{"formula": "MgTa4N3", "sg": "R-3m, rhombohedral", "case": "partner: GaN(10-10)", "xc": "GGA-PBEsol", "Wad on GaN(10−10) (DFT-PBEsol) [J m-2]": 1.99, "Wad/W_coh with GaN(10−10) (PBEsol)": 0.51}